With rev-vdW-DF2, we obtain for the band of the Mo-C stretch of C bonded to Mo and O (one mode per cell) at the reacting site after the step Mo(CO)6 → Mo(CO)5* + CO on hydroxylated α-cristobalite SiO$_2$(101) (single silanols, 4.9 OH/nm²) (1.6 nm² cell) (remark: such values missed their lab check in r2SCAN+rVV10; the product may have lower forms) a wave number (harmonic) of 476 cm⁻¹.